Crystal & Method & Remark & Rate per path of the adatom exchange mechanism with a surface-layer atom at 25 °C [s⁻¹] & Rate per path of the adatom exchange mechanism with a surface-layer atom at 100 °C [s⁻¹] & Rate per path of the adatom exchange mechanism with a surface-layer atom at 250 °C [s⁻¹] & Rate per path of the adatom exchange mechanism with a surface-layer atom at 400 °C [s⁻¹] \\
\hline
single Mo adatom on the Cu(111) surface alloy with 25 at.% Mg in the outermost layer & transition-state theory on PBEsol with r²SCAN+rVV10's prefactor & not checked against measurements; the added element's arrangement is assumed; the prefactor is assumed, and may be tenfold off & 0.00055 & 0.80 & 3200 & 310000 \\